Calculated properties

With PBEsol, we obtain for SrCu2Al (C2/m) a calculated energy band gap of 0.0 eV.